Simulation summary

| crystal | space group | method | result |
|---|---|---|---|
| Mg5Te4Se | P3m1 | r2SCAN+rVV10 | mean force-constant self-term for Mg 83 N/m; mean force-constant self-term for Te 97 N/m; mean force-constant self-term for Se 89 N/m |
| Hf7TiO16 (hafnium titanium oxide) | P1, no. 1 | r²SCAN | mean force-constant self-term for Hf 366 N/m; mean force-constant self-term for Ti 293 N/m; mean force-constant self-term for O 229 N/m |
| AgZnF4 (silver zinc fluoride) | P21/c, no. 14 | r²SCAN | mean force-constant self-term for Ag 208 N/m; mean force-constant self-term for Zn 163 N/m; mean force-constant self-term for F 98 N/m |
| SrWN3 (strontium tungsten nitride) | C2/m, no. 12 | r²SCAN | mean force-constant self-term for Sr 106 N/m; mean force-constant self-term for W 639 N/m; mean force-constant self-term for N 275 N/m |
| TbGa3 intermetallic | P63/mmc, no. 194 | r²SCAN | mean force-constant self-term for Tb 109 N/m; mean force-constant self-term for Ga 87 N/m |
| Sm2SCl4 | C2/c, no. 15 | r²SCAN | mean force-constant self-term for Sm 129 N/m; mean force-constant self-term for S 126 N/m; mean force-constant self-term for Cl 65 N/m |
| C12H14N4S2 | P-1 | r2SCAN+rVV10 | mean force-constant self-term for C 771 N/m; mean force-constant self-term for H 225 N/m; mean force-constant self-term for N 580 N/m; mean force-constant self-term for S 297 N/m |
| Sr4SnSe5 | I4 | r2SCAN+rVV10 | mean force-constant self-term for Sr 76 N/m; mean force-constant self-term for Sn 55 N/m; mean force-constant self-term for Se 72 N/m |